DFT results

La2PdAs [Cmcm]
functional: PET-OMat-S (machine-learned potential)
formation energy: -1.1 eV/atom